NaSmSe₂ [R-3m, No. 166]; r2SCAN+rVV10; mean Bader charge on sodium atoms 0.86 e; mean Bader charge on samarium atoms 1.87 e; mean Bader charge on selenium atoms -1.37 e